Computed values

Substitutional fluorine on the oxygen site in triclinic C7H14N2O4 (P-1, no. 2) (site 2i at 0.37 0.53 0.31) was studied in r2SCAN+rVV10 with HSE06 band edges, where its transition level above valence band (+1/0) equals 3.60 eV and its transition level below conduction band (+1/0) equals 2.38 eV.

Within r2SCAN with HSE06 band edges, a selenium vacancy in trigonal TlPt2Se3 (P-3m1, no. 164) (remark: further charges may be stable) is found to have a transition level above valence band (0/-1) of 0.71 eV and a transition level below conduction band (0/-1) of 0.28 eV.

Substitutional iron on the calcium site in cotunnite-type CaH2 was studied in r2SCAN with HSE06 band edges (remark: further charges may be stable), where its transition level above valence band (0/-1) equals 2.89 eV and its transition level below conduction band (0/-1) equals 1.17 eV.

A pair made of substitutional silicon on the gallium site and substitutional tellurium on the arsenic site in CuAu-type InGaAs2 (an ordered alloy) was studied in HSE06, where its net spin moment (charge +2) equals 0 μB.

Substitutional nitrogen on the oxygen site in orthorhombic Mg2GeO4 (Imma, no. 74) (site 8i at 0.22 0.25 0.0) was studied in r2SCAN with HSE06 band edges (remark: further charges may be stable), where its unpaired electrons (charge 0) equals 1 and its unpaired electrons (charge -1) equals 0.00.

An oxygen vacancy in triclinic Hf3TiO8 (P-1, no. 2) (site 2i at 0.43 0.66 0.92, in the growth that favours it most) was studied in r2SCAN with HSE06 band edges (remark: further charges may be stable), where its formation energy with Fermi level in mid gap equals -0.39 eV.

Al on Sb's site in Sb2S3 (C2/m) (site 4i at 0.25 0 0.68, in the growth that favours it most) was studied in r2SCAN+rVV10 with HSE06 band edges (remark: further charges may be stable), where its formation energy with Fermi level in mid gap equals 0.86 eV.

Within r²SCAN, a random solid solution of Zr2InN0.25C0.75 (P63/mmc, no. 194) is found to have a mean nearest neighbour distances (Zr–N) of 2.28 Å and a mean nearest neighbour distances (Zr–C) of 2.30 Å.

Within r2SCAN with HSE06 band edges, the tantalum self-interstitial in tetragonal CsBa2Ta3O10 (P4/mmm, no. 123) (remark: further charges may be stable) is found to have a unpaired electrons (charge +5) of 0.00 and a unpaired electrons (charge +4) of 1.

Within PBE0, interstitial O in HfZrO4 (Pc) (an ordered alloy) is found to have a metastable transition level above valence band (+1/0) of 1.18 eV, a metastable transition level above valence band (0/-1) of 3.28 eV and a metastable transition level above valence band (-1/-2) of 2.12 eV.

an orthorhombic Pr2Ni2Sn(011) slab (Immm, no. 71) (terminated by PrNi over Sn) was studied in r²SCAN, where its tensile surface stress averaged over directions equals 1.1 N/m.

A pair made of a substitutional arsenic atom and oxygen in an interstitial position in diamond-cubic Ge was studied in HSE06, where its net spin moment (charge +1) equals 0 μB.

The (001) surface of Ba3Fe2PtO9 (C2/m) (ending in Ba3O3 over Fe2PtO6) was studied in r²SCAN, where its work function equals 2.48 eV.

The (110) surface of Ti2NbSi6 (C222) (ending in half a plane of Ti over 2 Si) was studied in r²SCAN, where its tensile surface stress averaged over directions equals 0.9 N/m.

Within r²SCAN, the (110) surface of ErMn4Al8 (I4/mmm) (ending in 2 Mn over 2 Al) is found to have a work function of 4.31 eV.

orthorhombic Ca2As (Cmcm, no. 63) was studied in r2SCAN+rVV10, where its nearest neighbours (Ca–As) equals 2.94 Å.

Ca vacancy in Ca2Ge3O8 (C2/m) was studied in r2SCAN with HSE06 band edges, where its transition level above valence band (-1/-2) equals 2.07 eV and its transition level below conduction band (-1/-2) equals 2.99 eV.

The zinc self-interstitial in rhombohedral ZnSnF6 (R-3, no. 148) was studied in r2SCAN with HSE06 band edges (remark: further charges may be stable), where its transition level above valence band (+2/0) equals 4.78 eV and its transition level below conduction band (+2/0) equals 1.58 eV.

Within r2SCAN with HSE06 band edges, an oxygen vacancy in trigonal MgZn7O8 (P3m1, no. 156) (site 1b at 1/3 2/3 0.88, in the growth that favours it most) (remark: further charges may be stable) is found to have a formation energy with Fermi level at valence band top (charge +2) of -2.43 eV, a formation energy with Fermi level at valence band top (charge +1) of -0.59 eV and a formation energy with Fermi level at valence band top (charge 0) of 0.79 eV.

Within r²SCAN, interstitial zirconium diffusion in wurtzite BeO (P63mc, no. 186) (2+ charge state) (remark: If the spin changes on the way, to 2 unpaired electrons, the barrier in r2SCAN could be as low as 1.98 eV) is found to have a migration barrier (within the (0 0 1) plane) of 2.15 eV and a upper bound on the migration barrier (in all three dimensions) of 2.54 eV.

a monoclinic Ag2Ga2Te3S(11-1) slab (C2, no. 5) (terminated by AgTe over Ga, from the bulk band edges) was studied in HSE06, where its ionization potential equals 5.62 eV.

a monoclinic C12H12Cl4Cu2N6(001) slab (C2/c, no. 15) (terminated by H over CH, H (out of CuH), C (out of C2H), C, Cl, N, C, CH (out of C2H), Cu (out of CuH), C and NH2Cl) was studied in r2SCAN+rVV10, where its outer atoms move out from slab middle (H) equals 0.20 Å.

A random solid solution of W0.048Hf0.952Se2 (P-3m1, no. 164) was studied in r2SCAN+rVV10, where its formation energy equals -1.48 eV/atom.

Within r2SCAN with HSE06 band edges, substitutional germanium on the silicon site in monoclinic Ir3Si5 (P21/c, no. 14) (site 4e at 0.45 0.22 0.31, in the growth that favours it most) is found to have a formation energy with Fermi level at valence band top (charge 0) of 0.02 eV and a formation energy with Fermi level at valence band top (charge -2) of 3.18 eV.

an orthorhombic CaLaPdAu(001) slab (Amm2, no. 38) (terminated by La over Pd) was studied in r²SCAN, where its work function equals 2.61 eV.

Within r²SCAN, a cubic Ho5Mg24(100) slab (I-43m, no. 217) (terminated by a half layer of Mg over 4 Mg) is found to have a work function of 3.49 eV.

Within r2SCAN with HSE06 band edges, substitutional nitrogen on the sulfur site in orthorhombic KAuS5 (Ibam, no. 72) (site 8j at 0.07 0.16 0, in the growth that favours it most) is found to have a formation energy with Fermi level in mid gap of 2.83 eV.

SrBiO3 (C2/m) was studied in r²SCAN, where its energy above hull equals 19 meV/atom, its cohesive energy equals 4.50 eV/atom, its density equals 7.33 g/cm³ and its formation energy with spin-orbit coupling equals -1.878 eV/atom.

Substitutional erbium on the yttrium site in orthorhombic Y4N2S3 (Pnnm, no. 58) (site 4g at 0.21 0.44 0, in the growth that favours it most) was studied in r2SCAN with HSE06 band edges, where its formation energy with Fermi level in mid gap equals 0.17 eV.

Within r²SCAN, a pair made of substitutional magnesium on the gallium site and substitutional silicon on the gallium site in zincblende GaAs is found to have a lowest energy found relative to the nearest pair (charge 0, 5.67 Å apart) of 0.11 eV.

Within r²SCAN, a neutral In vacancy in ScInO3 (R-3) (In-rich) is found to have a formation energy of 8.87 eV.

Within r2SCAN with HSE06 band edges, Be on Al's site in AlN (F-43m) (in the growth that favours it most) (remark: further charges may be stable) is found to have a formation energy with Fermi level at valence band top (charge 0) of 2.45 eV and a formation energy with Fermi level at valence band top (charge -1) of 4.02 eV.